Computed values

compound	symmetry	system	method	remark	result
cubic MgPd(110) on hexagonal boron nitride (0001)	-	-	r2SCAN+rVV10	this method failed a lab check: work of separation	interface separation energy 0.369 J/m^2
orthorhombic silicon disulfide (010) on cubic indium phosphide (110)	-	-	r2SCAN+rVV10	-	interface separation energy 0.170 J/m^2; shortest film–substrate distance 3.27 Å; dipole-induced potential shift at the interface -0.263 eV
R-3m PtCoO2(01-12) on Pm-3m BaMoO3(110)	-	-	r2SCAN+rVV10	-	interface separation energy 1.23 J/m^2; shortest film–substrate distance 1.82 Å; contact potential difference Φ(film) − Φ(substrate) 1.68 eV
hexagonal boron nitride (0001) on a tetragonal Rb$_{2}$CaH$_{4}$(001) substrate	-	-	r2SCAN+rVV10 with HSE06 band edges	-	valence band step from the substrate to the film -1.75 eV; conduction band step from the substrate to the film -0.657 eV
P4/nmm SnO(001) on Aem2 Bi2TeO5(100)	-	-	r2SCAN+rVV10	-	interface separation energy 0.293 J/m^2; shortest film–substrate distance 3.30 Å; dipole-induced potential shift at the interface 0.334 eV
tetragonal Sr$_{2}$Nb$_{5}$O$_{9}$(001) on orthorhombic lead zirconate (001)	-	-	r2SCAN+rVV10	-	shortest film–substrate distance 2.07 Å; dipole-induced potential shift at the interface -1.06 eV
tetragonal tantalum tetratelluride (100)/rhombohedral SrZrN$_{2}$(10$\bar{1}$4) contact	-	-	r2SCAN+rVV10 with HSE06 band edges	this method failed a lab check: a barrier's change between two metals on one substrate	Schottky barrier to the conduction band 0.867 eV; Schottky barrier to the valence band 0.280 eV
orthorhombic lead zirconate (001) on a tetragonal InGaP$_{2}$(100) [zincblende (110)] substrate	-	-	r2SCAN+rVV10 with HSE06 band edges	-	valence band step from the substrate to the film -1.88 eV; conduction band step from the substrate to the film -0.131 eV
LiNi$_{4}$Zn$_{8}$	I4/mmm, tetragonal	(111) surface, treated as non-magnetic	r²SCAN	-	surface energy σ 1.45 J/m^2
ordered Bi$_{2}$Se$_{1.5}$S$_{1.5}$	Pmc2$_{1}$, orthorhombic	(001) surface	r2SCAN+D4	-	surface energy σ 0.25 J/m^2
orthorhombic BaPdS$_{2}$(110) on hexagonal tungsten diselenide (0001), fit 2	-	-	r2SCAN+rVV10	-	interface separation energy 0.368 J/m^2; shortest film–substrate distance 3.37 Å; dipole-induced potential shift at the interface -0.363 eV
cubic calcium(111) on rhombohedral bismuth telluride (0001)	-	-	r2SCAN+rVV10	this method failed a lab check: work of separation	interface separation energy 1.08 J/m^2
Fm-3m SnF3(100) on F-43m TbNiSb(100)	-	-	r2SCAN+rVV10 with HSE06 band edges	4f levels left out	valence band step from the substrate to the film -3.27 eV; conduction band step from the substrate to the film 0.253 eV
titanium trisulfide monolayer/gold(100) interface	-	-	r2SCAN+rVV10	-	unrelaxed work of adhesion 0.699 J/m^2; sheet-to-surface distance 2.71 Å; WF of the contact 5.15 eV; shift of the vacuum level caused by the 2D overlayer -0.166 eV
Mo on CdTe(001)	-	-	r²SCAN	-	interface energy 1.59 J/m^2
palladium/CdZnTe$_{2}$(110) stack	-	-	r²SCAN	-	interface energy -0.157 J/m^2
cubic gallium antimonide (110) on monoclinic zirconium triselenide (001)	-	-	r2SCAN+rVV10	-	interface separation energy 0.156 J/m^2; shortest film–substrate distance 2.43 Å; dipole-induced potential shift at the interface -0.553 eV
Ti5Ge3 on Ge(111)	-	-	r2SCAN with HSE06 band edges	-	Schottky barrier to the conduction band 0.599 eV; Schottky barrier to the valence band 0.0536 eV
fcc platinum(111) on hexagonal scandium diboride (0001)	-	-	r2SCAN+rVV10	-	interface separation energy 5.64 J/m^2; shortest film–substrate distance 2.52 Å; contact potential difference Φ(film) − Φ(substrate) 1.82 eV
tetragonal BaO2	I4/mmm	-	r²SCAN	-	total magnetic moment per atom 0.00 μB/atom
tetragonal MnIr(112)/cubic strontium titanate (110) contact	-	-	r2SCAN+rVV10 with HSE06 band edges	this method failed a lab check: a barrier's change between two metals on one substrate	Schottky barrier to the conduction band 0.404 eV; Schottky barrier to the valence band 2.93 eV
trigonal BaMg$_{2}$Bi$_{2}$(0001) on rhombohedral magnesium titanate (01$\bar{1}$2), fit 2	-	-	r2SCAN+rVV10	-	interface separation energy 0.909 J/m^2; shortest film–substrate distance 1.96 Å; dipole-induced potential shift at the interface 0.477 eV
perovskite neodymium scandate (100) on a cubic lanthanum oxide (110) substrate	-	-	r2SCAN+rVV10 with HSE06 band edges	4f levels left out	valence band step from the substrate to the film -0.383 eV; conduction band step from the substrate to the film 0.826 eV
orthorhombic ruthenium diphosphide (010) on perovskite lanthanum rhodate (110)	-	-	r2SCAN+rVV10	-	interface separation energy 1.69 J/m^2; shortest film–substrate distance 1.54 Å; dipole-induced potential shift at the interface 1.13 eV
Sc$_{3}$SnO	Pm$\bar{3}$m, cubic	-	r²SCAN	-	formation energy -1.61 eV per atom
α-SrTa$_{2}$O$_{6}$(001) on a tetragonal zinc germanium arsenide (110) substrate	-	-	r2SCAN+rVV10 with HSE06 band edges	-	valence band step from the substrate to the film -3.78 eV; conduction band step from the substrate to the film 0.00491 eV
tetragonal Ga$_{2}$AsP(100) [zincblende (110)] on tetragonal copper indium sulfide (110)	-	-	r2SCAN+rVV10	-	interface separation energy 1.66 J/m^2; shortest film–substrate distance 2.24 Å; dipole-induced potential shift at the interface -0.0508 eV
cubic holmium monotelluride (100) on orthorhombic zinc orthostannate (001) [spinel (100)]	-	-	r2SCAN+rVV10	this method failed a lab check: work of separation	interface separation energy 2.62 J/m^2
cubic sodium bromide (100) on hexagonal sodium phosphide (0001)	-	-	r2SCAN+rVV10	-	interface separation energy 0.326 J/m^2; shortest film–substrate distance 2.80 Å; dipole-induced potential shift at the interface 0.512 eV
face-centered cubic silver(110) on orthorhombic molybdenum trioxide (100)	-	-	r2SCAN+rVV10	-	shortest film–substrate distance 2.17 Å; dipole-induced potential shift at the interface -2.42 eV
hexagonal thulium(10$\bar{1}$0) on trigonal praseodymium(III) oxide (01$\bar{1}$1)	-	-	r2SCAN+rVV10	this method failed a lab check: work of separation	interface separation energy 1.60 J/m^2
Fe$_{3}$Cd on an a-ZrO$_{2}$ substrate	-	-	r2SCAN with HSE06 band edges	a learned potential made the glass; doubtful	Schottky barrier to the valence band 3.99 eV